When Sn (Ia-3) is calculated with revPBE+D3(BJ) (remark: doubtful: it includes the strain energy of another functional's geometry), the energy relative to the diamond structure is 28.99 meV/atom.
We ran PBE on Ge3N2P2 (Pm) (-2% biaxial strain in the (001) plane) and found that its longest distance from P to its first shell of neighbours is 2.585 Å and its strain normal to the (001) plane is 2.479 %.
We ran BLYP on MgGeN2 (R3m) and found that its formation energy is -0.5 eV/atom.
When MnTiS4 (P2_1/c) is calculated with SCAN, the magnetic moment is 0.5 μB/atom.
When AuAlO2 (R-3m) (started as C2/m) is calculated with r²SCAN (remark: doubtful: it includes the strain energy of another functional's geometry), the formation energy is -2.1 eV/atom.
We ran r²SCAN on cubic BaTiO3 (Pm-3m) (-0.8% uniaxial strain along [110]) and found that its lowest optical phonon at the zone centre (negative if imaginary) is -234.4 cm⁻¹.
When Al2Ga2PAs3 (R3m) is calculated with HSE06, the theoretical smallest direct gap is 1.799 eV.
When CdPbS2 (P3m1) is calculated with PET-OMAD-S (machine-learned potential), the formation energy is -0.4 eV/atom.